## tetragonal lanthanum uranium arsenide LaUAs2 (1 1 0) surface (space group P4/mmm, #123), 8.8 Å thick film
PBEsol+D3(BJ) results
theoretical bandgap energy: 0.00 eV

## orthorhombic AlCu2TeSe2 (1 0 0) surface (space group Cmc21, #36), 17.7 Å thick film
vdW-DF2 results
work function φ: 5.55 eV